[LAK with a full core hole on r2SCAN geometries] amorphous ternary oxide containing gallium and zinc in a mole ratio of 1 to 5, O atom (of a hydroxyl; neighbours Zn at 1.94 Å (which has 4 O), Zn at 2.05 Å (4 O), Zn at 2.07 Å (4 O); H at 1.003 Å; 1.0 Å from the defect) at interstitial H (charge +1; as a hydroxyl; nearest metals Zn at 2.4 Å, Zn at 2.4 Å, Zn at 2.6 Å, Zn at 2.8 Å and Zn at 2.8 Å), smeared by 1 eV, energy axis anchored to the peak position measured for ZnO (remark: not checked against measurements; a learned potential made the glass; includes a lasting rearrangement of the glass): O K-edge XANES peak cross-section (only peak) = 1.64 Mb